Calculated properties

crystal, system, method, remark, result
the reaction Mo(NH)(OH)Cl* → Mo(OH)Cl* + NH* on Mo/N-terminated β-Mo2N(001), -, rev-vdW-DF2, this method puts whole depositions too far uphill, reaction energy (each species adsorbed separately) -0.01 eV
scission of chemisorbed CH₂NH₂ into adsorbed CH₂ and adsorbed NH₂ on CsCl-type RuSi(110) with Ru/Si termination, -, RPBE//rev-vdW-DF2, "the barrier may be too low, as DFT didn't follow the whole path", activation barrier from the adsorbed reactant 1.19 eV
hydroxylated α-Al₂O₃(0001) surface with 15.3 bridging OH groups per nm², "O atom (in C2H6AlO3; bonded to C and O; accepting an H bond from O) of the adsorbed product of the step O-AlMe2* + O3 → O-AlMe(OOOMe)* (earlier: AlMe3 monomer binds at O-H and loses Me as CH4), areal coverage of 0.73 per square nanometer", PBEsol ΔSCF on r²SCAN+rVV10 geometries, "its lab check passed, but had no case like this; the product may have lower forms; less sure, as electrons probably drifted into a level that the hole pulls down", "core-level O 1s binding energy (from the vacuum level of the adsorbate-free surface, calibrated to one measured line) 537.62 eV; core-level O 1s binding-energy shift (relative to the substrate's own line) 3.28 eV"
clean Si(001)-2x1 with its in-plane lattice constant changed by −3.0%, "reaction Ge (adatom) + Si (top layer) → Ge (top layer) + Si (adatom) (incorporation of an adatom), 2.22 nm² slab cell", rev-vdW-DF2//r²SCAN+rVV10, not checked against measurements, incorporation energy (negative if favourable) 0.08 eV